Calculated properties

| Formula | Space group | Case | Method | Remark | Result |
|---|---|---|---|---|---|
| the gas-phase reaction VF → V + F | - | - | a collision-limit estimate on ωB97M-V//PBE0-D3(BJ) | not checked against measurements; a ground state's spin is unsure | log10 of an upper bound on the high-pressure rate constant in s⁻¹ (200 °C) -44.5; log10 of an upper bound on the high-pressure rate constant in s⁻¹ (300 °C) -34.1; log10 of an upper bound on the high-pressure rate constant in s⁻¹ (400 °C) -26.8 |
| a-In-Ga-O (cation ratio In:Ga = 3:1) | - | O atom (bonded to 2 In and 1 Ga; 3.63 Å from the defect) at interstitial H (charge +1; as a hydroxyl; nearest metals In at 2.5 Å, In at 2.7 Å, In at 2.7 Å, Ga at 2.8 Å and Ga at 2.9 Å) | r²SCAN | not checked against measurements; a learned potential made the glass; includes a lasting rearrangement of the glass; without the cell's charged background, about 0.2 eV higher per unit of positive charge; with the core hole its sign may differ | initial-state O 1s binding-energy shift (relative to its element's mean in the defect-free film) 0.03 eV; initial-state O 1s binding-energy shift (relative to the same atom without the defect) 0.08 eV |
| hexagonal WC (tungsten carbide) | P$\bar{6}$m2, No. 187 | isolated 0.73 nm thick (11$\bar{2}$0) slab, thickness 5 ML, temperature 300 K, current direction [0001], resolved by atomic-sphere weights | r²SCAN | magnetic here, unlike the bulk, perhaps spuriously; functionals differ widely on its moments | share of the ballistic conductance (layer 1 from the top, W/C) 28.2 %; share of the ballistic conductance (layer 2 from the top, W/C) 14.4 %; share of the ballistic conductance (layer 3 from the top, W/C) 14.7 %; share of the ballistic conductance (layer 4 from the top, W/C) 14.5 %; share of the ballistic conductance (layer 5 from the top, W/C) 28.2 % |
| Ti-on-Hf substitutional defect near the amorphous HfO$_2$/amorphous SiO$_2$ heterointerface | - | 0.4 Å into the amorphous HfO2 from interface 2, at a site bonded to 7 O, Fermi level at the VBM of amorphous HfO2, against hcp Ti and hcp Hf | HISS | one site in one model; includes a wider rearrangement of the stack; not converged with the cell's size; a hybrid's energy for a metal is a doubtful reference; not checked against measurements | formation energy (charge -3) 15.68 eV; formation energy (charge -4) 21.44 eV |
| amorphous InGaZnO4 with 6.9 OH per nm² | - | reaction O-H* + O-SiCl3* → (O)2SiCl2* + HCl (later ligand exchange; following O-H* + SiCl4 → O-SiCl3* + HCl; the grafted Si is bonded to one O of the surface), 1.16 nm² cell | transition-state theory on rev-vdW-DF2//r²SCAN+rVV10 | r2SCAN+rVV10 missed its lab check on barriers; may be largely strain; one patch of a glass that a learned potential made | log10 of the rate constant of crossing the barrier in s⁻¹ (100 °C) 3.5; log10 of the rate constant of crossing the barrier in s⁻¹ (200 °C) 5.0; log10 of the rate constant of crossing the barrier in s⁻¹ (300 °C) 6.1; log10 of the rate constant of crossing the barrier in s⁻¹ (400 °C) 6.8 |
| amorphous SiO2 with 4.1 OH per nm² | - | etch step (*O)SiF3 + HF(g) → *OH + SiF4(g) (HF breaking the last Si-O back bond; once the site has reacted with 2 HF), at a site where one Si atom starts bonded to F at 1.56, F at 1.57, F at 1.57, O at 1.60 Å, 1.45 nm² cell | transition-state theory on r²SCAN+rVV10 | this method missed its lab check on barriers; a lower path may exist; one patch of a glass that a learned potential made; one site of one small amorphous model; the surface is metastable, as it has a lower form | log10 of the rate of crossing the barrier in s⁻¹ (from the gas at 1 Torr, per free site, 25 °C) -8.7; log10 of the rate of crossing the barrier in s⁻¹ (from the gas at 1 Torr, per free site, 250 °C) -4.0; log10 of the rate of crossing the barrier in s⁻¹ (from the gas at 1 Torr, per free site, 600 °C) -1.4; log10 of the rate constant of crossing the barrier in s⁻¹ (from the adsorbed state, 25 °C) -7.0; log10 of the rate constant of crossing the barrier in s⁻¹ (from the adsorbed state, 250 °C) 1.3; log10 of the rate constant of crossing the barrier in s⁻¹ (from the adsorbed state, 600 °C) 5.7 |
| rutile TiO$_2$/SiO$_2$ (001) superlattice | - | P$\bar{4}$21m phase, 2/2 cation-layer periodicity, no external stress | r²SCAN+rVV10 | not checked against measurements | effective coordination number of Si 5.9; largest displacement of Si from its ideal site 0.05 Å; largest displacement of O from its ideal site 0.14 Å |
| CuAu-ordered GaAlAs2 | P-4m2 | Cl on As's site, an ordered alloy, with the pure elements as reservoirs | HSE | not checked against measurements | formation energy with Fermi level in mid gap 0.94 eV; most stable charge with Fermi level in mid gap 2 e; formation energy with Fermi level at valence band top (charge +2) -0.91 eV; formation energy with Fermi level at valence band top (charge 0) 1.62 eV |